formula, case, theory, remark, result
AlN, "substitutional Si impurity at the N site, spin-polarized, total moment 1 μB at charge state +4 and 2 μB at charge state +3", HSE06, it has rearranged away from the named sites; one charge is never the lowest (negative U); an unsure charge correction; such values missed their lab check, "relaxation energy in charge state +4, from the equilibrium geometry of charge state +3 1.27 eV; relaxation energy in charge state +3, from the equilibrium geometry of charge state +4 1.98 eV"
"Ti–Rb pair (neutral atoms, isolated)", "lowest-energy state found, with respect to the isolated atoms", scalar-relativistic Hartree-Fock, not checked against measurements, interatomic potential energy U(r) at r = 0.25 Å 8680.8 eV; interatomic potential energy U(r) at r = 0.3 Å 5704.0 eV; interatomic potential energy U(r) at r = 0.35 Å 3974.0 eV; interatomic potential energy U(r) at r = 0.4 Å 2726.5 eV; interatomic potential energy U(r) at r = 0.45 Å 1925.2 eV; interatomic potential energy U(r) at r = 0.5 Å 1407.0 eV
ZrO2 (Pca2₁), "(111) film, -2% biaxial strain, homogeneous switching via the tetragonal phase", r2SCAN+rVV10, this method missed its lab check; real films switch at far lower fields, "intrinsic coercive field from the maximum slope of the switching path, forward 9.1 MV/cm; intrinsic coercive field from the maximum slope of the switching path, backward 9.0 MV/cm"
"terbium-doped ZrO2 in the polar Pca2_1 phase, Tb on 6.25% of cation sites with compensating V_O on 1.56% of O sites", "zero stress, single Zr30Tb2O63 SQS, single domain, axis 1 ∥ long axis, axis 3 ∥ P (fluorite reference)", LDA, not checked against measurements, "piezoelectric coefficient d33 -3.0 pm/V; piezoelectric coefficient d31 3.2 pm/V; piezoelectric coefficient d32 -4.3 pm/V; piezoelectric coefficient d15 0.9 pm/V; piezoelectric coefficient d24 12.5 pm/V; d33,f of a substrate-clamped film along the c axis -3.43 pm/V"
decomposition of adsorbed Al(N(CH3)2)3Cl to adsorbed Al(N(CH3)2)2Cl and adsorbed N(CH3)2 on CoAl(110) terminated by both Al and Co, -, harmonic transition-state theory on r2SCAN+rVV10//rev-vdW-DF2, the same calculation in rev-vdW-DF2 missed its lab check on barriers; the program warned about an electronic state; the slab's lower magnetic state isn't used, "log10 of the forward rate constant in s⁻¹ at 200 °C 9.6; log10 of the forward rate constant in s⁻¹ at 300 °C 10.1; log10 of the forward rate constant in s⁻¹ at 400 °C 10.4; log10 of the reverse rate constant in s⁻¹ at 300 °C, per site at unit coverages 4.4"
H interstitial near the Si(111) interface with Si3N4, "amorphous Si3N4 layer, 3.3 Å away from interface 1, bonded to 1 nitrogen when the charge is +1 and to 1 silicon when it is -1", HSE06, one site in one model; shallow levels aren't counted, charge state stable for all Fermi levels in the Si band gap 1 e
"Mo(C6H6)2 + NH3 + H2 thermal ALD of Mo on an Mo(110) substrate, reactants dosed in the order listed", "doses: 10 Pa for 2 s then 100 Pa for 10 s then 100 Pa for 10 s, with 5 s purges", a mean-field microkinetic model on rev-vdW-DF2 (worse than guessing on published processes), "this model missed its lab check; the model has no sink for the precursor's carbon, so any that stays limits growth; no growth of Mo, with solid MoC favoured; that may be false, as this functional puts deposition too far uphill; a gap in growth may be false, as a full layer can jam in the model", net Mo gain per ALD cycle at a substrate temperature of 200 °C 0.00 atoms/nm²; net Mo gain per ALD cycle at a substrate temperature of 300 °C 0.00 atoms/nm²
amorphous Si3N4 with 4.3 NH2 and 4.3 NH per nm², "reaction N-H* + Ru(cymene)(chd) → N-Ru(cymene)(chd·H)* (Ru(cymene)(chd) = (1,3-cyclohexadiene)(p-cymene)ruthenium) at a full inhibitor layer of acetylacetone (enol) (bound by Hacac + NH2* → C5H7O2* + NH3; 3.4 per nm²), 1.16 nm² cell, gas at 10 Pa", transition-state theory on optB88-vdW//r2SCAN+rVV10, "not checked against measurements; from a constrained structure, not a true saddle; its edge-sharing tetrahedra may be unusually reactive; one patch of a glass that a learned potential made; the final products' energy is unknown; the slab has a lower form; with estimated vibrations", "log10 of the net rate per site in s⁻¹ at 150 °C, ignoring competing reactions -59.6; log10 of the net rate per site in s⁻¹ at 250 °C, ignoring competing reactions -48.4; log10 of the net rate per site in s⁻¹ at 350 °C, ignoring competing reactions -40.7"
tetragonal rutile SnO2, "substitutional Fe impurity at the Sn site, charge +1, spin 3/2, about D2h symmetry, nucleus: O with 1 Fe at 1.93 Å and 2 Sn at 2.12 Å, 1.93 Å from the atom with the most spin, mean of 2 alike", r2SCAN on HSE06 geometries, the ground state is unsure, net spin within the atom's Voronoi cell 0.013 electrons
the gas-phase dissociative electron attachment e⁻ + SiMe2(SiH3) → SiMe2 + SiH3⁻, -, ωB97M-V//ωB97X-D3(BJ), not checked against measurements, 0 K thermochemical threshold energy 0.71 eV
anatase TiO2 with 2 Ti replaced by Sn in a supercell of 8 formula units, "space group C2/m, single quasi-random configuration, relaxed stress-free cell, referred to ideal anatase axes with a ≤ b", PBEsol, not checked against measurements, cell length a 3.799 Å; b 3.825 Å; lattice parameter c 9.888 Å; V per formula unit 35.93 Å³
gas-phase dissociative ionization e⁻ + HfCp2F → HfCpF⁺ + Cp + 2 e⁻, -, PBE0-D3(BJ)//ωB97X-D3(BJ), not checked against measurements, 0 K thermochemical threshold energy 10.87 eV
dried amorphous SiO2 surface exposing strained Si sites (free OH density 1.4 nm⁻²), "Ge2H6 adsorbed, surface cell area 1.45 nm², p = 10 Pa", transition-state theory on HSE06-D3(BJ)//r2SCAN+rVV10, not checked against measurements; one patch of a glass that a learned potential made; the slab has a lower form, "log10(equilibrium coverage) of the molecularly adsorbed species at 250 °C, as a fraction of sites and with reactions neglected -6.2"
amorphous InGaZnO4 surface with OH at an areal density of 6.9 nm⁻², "C atom (bonded to H and 2 O) of intact adsorbed HCOOH, 0.86 nm⁻² coverage", r2SCAN on r2SCAN+rVV10 geometries, "one small patch, and a learned potential made the glass; the surface is metastable, as it has a lower form", ground-state q_Bader(C) 1.68 e
wurtzite AlN with Gd on 8.33% of the cation sites, "(0001) film at -2% biaxial strain, one quasi-random Al44Gd4N48 cell, uniform polarization reversal through the layered hexagonal structure", PBEsol, -, Ps along c (ΔP/2) 136.5 μC/cm²
the reaction AlClF* → AlF* + Cl* on Al-terminated Al3Ta(110), -, harmonic transition-state theory on optB88-vdW//rev-vdW-DF2, the same calculation in rev-vdW-DF2 missed its lab check on barriers, "log10 of the forward rate constant in s⁻¹ at 200 °C 4.7; log10 of the forward rate constant in s⁻¹ at 300 °C 6.1; log10 of the forward rate constant in s⁻¹ at 400 °C 7.0; log10 of the reverse rate constant in s⁻¹ at 300 °C, per site at unit coverages 10.5"
reaction of adsorbed MoBr2 with adsorbed H to produce adsorbed MoBr and HBr on the Mo/N-terminated (001) surface of β-Mo2N, -, RPBE//rev-vdW-DF2, "the program warned about an electronic state; only an estimate, as no saddle converged", Ea relative to separately adsorbed reactants 2.56 eV
the gas-phase dissociative electron attachment e⁻ + TiCl2(NH2)2 → TiCl2(NH2) + NH2⁻, -, r2SCAN-D4//ωB97X-D3(BJ), not checked against measurements, 0 K thermochemical threshold energy 2.98 eV
[MnF5]²⁻ anion in water, "square pyramidal, quintet", ωB97M-V/SMD//B3LYP-D4 with no outer waters, -, min. Mn-F Wiberg bond order (WBO) 0.28; max Wiberg BO for Mn–F bonds 0.43
4H-SiC, "F interstitial adjacent to a substitutional F impurity at the C site, 4H polytype, charge +1, spin 1/2, on the quasi-cubic site of C, about C1 symmetry, nucleus: Si with 1 F at 1.82 Å and 3 C at 1.83 to 1.86 Å, with the most spin", HSE06, probably depends on the cell's size, net spin within the atom's Voronoi cell 0.127 electrons; s contribution to the site's PAW-sphere spin magnetisation 0.005 electrons; Np↑ − Np↓ in the atom's PAW sphere 0.053 electrons; atomic d spin population ρd (PAW sphere) 0.003 electrons
"N–Ge pair (neutral atoms, isolated)", "lowest-energy state found, with respect to the isolated atoms", scalar-relativistic MP2, not checked against measurements, interatomic potential energy U(r) at r = 0.4 Å 888.6 eV; interatomic potential energy U(r) at r = 0.45 Å 626.5 eV; interatomic potential energy U(r) at r = 0.5 Å 451.7 eV; interatomic potential energy U(r) at r = 0.6 Å 250.3 eV; interatomic potential energy U(r) at r = 0.7 Å 148.3 eV; interatomic potential energy U(r) at r = 0.8 Å 90.22 eV
polar o-Hf0.5Zr0.5O2 with 6.25% of the cations replaced by Ce, "(001) film with εxx = εyy = -3% in the film plane, one Hf15Zr15Ce2O64 SQS supercell, homogeneous reversal, former spacer layers carrying the polarization afterwards and former polar layers acting as spacers", r2SCAN, not checked against measurements, "polarisation switching barrier 53.3 meV per formula unit; ΔE(reversed − initial), same dopant site occupancy -0.7 meV per formula unit; Ps along c (ΔP/2) 59.1 μC/cm²"
amorphous indium gallium zinc oxide with an atomic ratio of In:Ga:Zn = 1:1:4, "Ga atom (bonded to 4 O; 3.57 Å from the defect) at an O vacancy holding one H (charge +1; as H on metal; the missing O was bonded to 1 In, 1 Ga and 2 Zn; nearest metals Ga at 1.9 Å, Zn at 2.0 Å, In at 2.5 Å, Zn at 2.6 Å and Zn at 3.3 Å)", LAK on r2SCAN geometries, such values missed their lab check; a learned potential made the glass, ⁷¹Ga QCC (C_Q) 11.3 MHz
gas-phase reaction MoO2F → MoOF + O, -, a collision-limit estimate on CCSD(T)//PBE0-D3(BJ) with Lindemann falloff, not checked against measurements, "log₁₀ kub (s⁻¹), upper bound at T = 300 °C and p(N2) = 100 Pa -41.0"
Ta(NH)Cl4/ε-TaN(10-11) (N-terminated surface), -, optB88-vdW//rev-vdW-DF2, "the same calculation in rev-vdW-DF2 missed its lab check; a bond is so stretched that an adsorbate may be little more than its pieces; some starts fell apart, so it may be short-lived", "ΔE_form (ref. Ta(s), HCl(g), NH3(g), H2(g)) -8.89 eV"
rhodium (211) surface with adsorbed SiH, surface cell area 1.07 nm², r2SCAN+rVV10//rev-vdW-DF2, at best metastable in rev-vdW-DF2; the slab's lower magnetic state isn't used, "E_f per adsorbate at 16.9 nm⁻² (average, referenced to SiH4(g) and H2(g)) -1.33 eV"
"m-Hf0.5Zr0.5O2 (010) slab in vacuum (P21/c, 6 cation layers)", "layered Hf/Zr ordering, 1 adsorbed HCl per face, 27 Å² surface cell", r2SCAN on r2SCAN+rVV10 geometries, not checked against measurements; sensitive to the arrangement of H, magnitude of the vacuum-level offset between the two faces 0.04 eV
amorphous In-Ga-Zn oxide (In:Ga:Zn = 3:1:1), "In atom (bonded to 6 O at 2.08 to 2.27 Å), defect-free, quenched sample 1", LAK on r2SCAN geometries, "such values missed their lab check, which had only other elements; a learned potential made the glass", C_Q(¹¹⁵In) 101 MHz
interstitial O in a stack of monoclinic HfO2(001) sandwiched between TaN(001) electrodes, "1.9 Å from the terminating plane of the electrode at interface 1, density per area 7.5×10¹³ cm⁻²", r2SCAN, one site in one model; the defect moves or rebonds away from this site, "Bader electron transfer from the defect to the electrode -0.01; closest-neighbor bond length of the O atom, to Hf 2 Å; qB(O), the net Bader charge -1.30 e"
loss of a neutral H atom from gaseous NbH⁻ to give Nb⁻, -, ωB97M-V//ωB97X-D3(BJ), not checked against measurements; a ground state's spin is unsure; an atom's spin-orbit lowering may be too small, dissociation energy at 0 K 2.68 eV
scission of SiH2CH3* into SiHCH3* and H* on the (100) face of the δ phase of Ni2Si terminated by Ni (axes b < a < c), -, optB88-vdW//rev-vdW-DF2, not checked against measurements, ΔE of reaction with adsorbates at infinite separation 0.39 eV
a Si dangling bond (backed by two Si and one O) near the interface of HfSiO4 on Si(001), "0.6 Å into the Si from interface 2, the lower (001) face of Si against HfSiO4, total charge 0, reaction: Si• + H2 → Si-H + H", r2SCAN, "one path at one site in one model; the released atom ends up bonded, not free; the same calculation in HSE06 missed its lab check", "initial-state energy relative to the isolated neutral dangling bond and gas-phase H2 0.10 eV; TS energy referenced to the separated reactants, neutral dangling bond and gas-phase H2 0.84 eV; FS energy referenced to the separated reactants, neutral dangling bond and gas-phase H2 -0.26 eV; reaction energy from isolated reactants to isolated products 1.16 eV"